{"formula": "BiAgTeSe", "sg": "R3m, #160", "xc": "r2SCAN+rVV10", "average volume per atom [Å³/atom]": 26.6}
{"formula": "VCaC", "sg": "P4/nmm, #129", "xc": "r²SCAN", "average volume per atom [Å³/atom]": 20.6}
{"formula": "CuPdTe3", "sg": "P-3m1", "xc": "r2SCAN+rVV10", "average volume per atom [Å³/atom]": 24.3}
{"formula": "NbP2Se7", "sg": "F222, #22", "xc": "r2SCAN+rVV10", "average volume per atom [Å³/atom]": 26.7}
{"formula": "BPF6", "sg": "Cm, #8", "xc": "r2SCAN+rVV10", "average volume per atom [Å³/atom]": 15.0}
{"formula": "Sn3S5", "sg": "P-1, #2", "xc": "r2SCAN+rVV10", "average volume per atom [Å³/atom]": 24.8}
{"formula": "AlAu3O4", "sg": "P-1, #2", "xc": "r²SCAN", "average volume per atom [Å³/atom]": 12.9}
{"formula": "CrNi2O5", "sg": "I4_1/amd, #141", "xc": "r2SCAN+U", "average volume per atom [Å³/atom]": 11.6}
{"formula": "Ta2Zr5La3", "sg": "Pmc2_1, #26", "xc": "r²SCAN", "average volume per atom [Å³/atom]": 27.1}
{"formula": "CrAlNiLi2O5", "sg": "R3m, #160", "xc": "r2SCAN+U", "average volume per atom [Å³/atom]": 8.7}
{"formula": "Co4WTaB2", "sg": "P2_1/m, #11", "xc": "r²SCAN", "average volume per atom [Å³/atom]": 10.5}
{"formula": "Fe6MoTi2", "sg": "P-3m1, #164", "xc": "r²SCAN", "average volume per atom [Å³/atom]": 12.9}
{"formula": "Ag4TeO5", "sg": "C2/c, #15", "xc": "r²SCAN", "average volume per atom [Å³/atom]": 13.7}
{"formula": "InCuBaF7", "sg": "C2/c, #15", "xc": "r2SCAN+U", "average volume per atom [Å³/atom]": 14.2}
{"formula": "Rh2Si3Bi", "sg": "P2_1/m, #11", "xc": "r²SCAN", "average volume per atom [Å³/atom]": 18.1}
{"formula": "IrRe4C", "sg": "Pmm2, #25", "xc": "r²SCAN", "average volume per atom [Å³/atom]": 13.0}